r2SCAN+rVV10 run on (100) Ca2Mg surface (space group No. 62) finished: γ_surf = 0.65 J/m2